Calculated properties

| Compound | Space group | System | Method | Remark | Electron work function [eV] |
|---|---|---|---|---|---|
| Mg3Zn2O5 | C2/m | (100) surface, 17.3 Å film | DFT (PBEsol) | - | 5.17 |
| Mn3Ir | P63/mmc | (0001) surface, 4.0 Å film | DFT (r2SCAN) | doubtful | 5.10 |
| orthorhombic Ni4GeSi | Pmn21, #31 | (100) surface plane, t_film = 5.6 Å | DFT (LDA) | - | 4.96 |
| C14 ScMn2 | P63/mmc, #194 | (10-10) surface plane, t_film = 4.2 Å | DFT (r2SCAN) | doubtful | 3.20 |
| tetragonal Sc2Co | I4/mcm, #140 | (101) surface plane, t_film = 6.3 Å | DFT (r2SCAN) | - | 3.47 |
| Ag2PdO2 | Immm | (010) surface, 11.4 Å film | DFT (PBE) | - | 4.99 |
| trigonal Al2Cu | P-3m1, #164 | (0001) surface plane, t_film = 18.7 Å | DFT (PBE) | - | 4.22 |
| orthorhombic MoPAs | Cmc21, #36 | (010) surface plane, t_film = 11.6 Å | DFT (PBEsol) | - | 4.80 |
| orthorhombic Ca2CuO3 | Immm, #71 | (001) surface plane, t_film = 18.1 Å | DFT (LDA) | - | 2.73 |
| NiSi | - | (001) film, about 14 Å thick | DFT (LDA) | - | 4.48 |
| orthorhombic Ta3Ge2Si4 | C222, #21 | (001) surface plane, t_film = 13.2 Å | DFT (PBEsol) | - | 4.27 |
| orthorhombic Nb3CN2 | Immm, #71 | (010) surface plane, t_film = 6.6 Å | optB88-vdW | - | 3.54 |